First-principles data

Calculations on ordered ScSi0.5Ge0.5Te3 in R3, #146 with r2SCAN+D3(BJ) yield an electron effective mass m* of 0.69 m0.
With mBJ, we obtain for HgCa3F8 in Pm-3m, #221 an electron effective mass m* of 1.19 m0.
With SOGGA, we obtain for ordered Ga0.8Al0.2As0.2P0.8 in R3m, #160 an electron effective mass m* of 0.36 m0.
Calculations on SnBeLi2S4 in I-4, #82 with PBEsol+SOC yield an electron effective mass m* of 0.43 m0.
With r2SCAN+rVV10, we obtain for PtSn2SSe5 in P3m1, #156 an electron effective mass m* of 0.35 m0.
With LDA, we obtain for ZnMnS2 in P-4m2, #115 an electron effective mass m* of 0.82 m0.
Calculations on Zn6S3Se2Te in R3m with PBEsol (remark: doubtful: the gap is so narrow that the bands may be inverted) yield an electron effective mass m* of 0.12 m0.
Calculations on MoMgSrCaO6 in F-43m, #216 with r²SCAN yield an electron effective mass m* of 1.10 m0.
With r²SCAN, we obtain for Cs4Au2PBi in Amm2, #38 an electron effective mass m* of 0.50 m0.
Calculations on ordered In0.5Ga0.25Al0.25Sb in I-4, #82 with MS-B86bl (remark: doubtful: the gap is so narrow that the bands may be inverted) yield an electron effective mass m* of 0.02 m0.
With r²SCAN, we obtain for MgBa2Se3 in Immm, #71 an electron effective mass m* of 0.42 m0.
With rVV10, we obtain for Bi2BaTe4 in R-3m, #166 an electron effective mass m* of 0.13 m0.
With EV93, we obtain for K4AuCl3 in Pm-3m an electron effective mass m* of 0.71 m0.
With r²SCAN, we obtain for MgZnSeTe in Cc an electron effective mass m* of 0.17 m0.
With r²SCAN, we obtain for ordered Ga0.5Al0.5Sb in Pmn21, #31 an electron effective mass m* of 0.16 m0.
With r²SCAN, we obtain for CdBaSe2O6 in R-3, #148 (remark: doubtful: two programs disagree under PBEsol) an electron effective mass m* of 2.54 m0.